First-principles data

compound  symmetry  case  theory  remark  result
IrSiY2  Amm2, orthorhombic  uniaxial strain ∥ [001]: +2%, transverse dimensions constant  DFT (r2SCAN)  without LO-TO splitting  highest phonon wavenumber at q = 0 (without LO–TO splitting) 319 cm^-1
Al2Ga4InP7  R3m, rhombohedral  -  DFT-PBEsol  -  lowest optical phonon frequency at Γ (imaginary shown as negative) 40.78 cm^-1
platinum digermanide  Pnnm, orthorhombic  uniaxial strain ∥ [001]: +2.4%  r2SCAN+SOC  -  DOS within ~0.2 eV of EF 0.400 states/eV per atom
S2SeY2  Immm, orthorhombic  -  hybrid DFT (HSE06)  -  calculated direct gap Eg,dir 3.151 eV